Calculated properties

harmonic transition-state theory on rev-vdW-DF2 run on surface decomposition of SiHCH3* to SiCH3* + H* on the Si termination of TaSi2(10-12) (remark: this method missed its lab check on barriers; the surface itself rearranges) finished: log10 of the forward rate constant in s⁻¹ at 200 °C = 12.3, log10 of the forward rate constant in s⁻¹ at 300 °C = 12.5, log10 of the forward rate constant in s⁻¹ at 400 °C = 12.6
rev-vdW-DF2//r2SCAN+rVV10 run on atomic H adsorbed on fluorinated wurtzite ZnO(0001), with 5.6 bridging F per nm², adsorbate density 0.92 nm^-2 (remark: not checked against measurements; a self-trapped state could be lower; the gap nearly closes, so it's sensitive to the cell and method; the slab has an unscreened polarization field; a bond of the surface opens) finished: adsorption energy (negative if bound) = -2.48 eV, adsorption energy referenced to half a gas-phase H2 molecule = -0.05 eV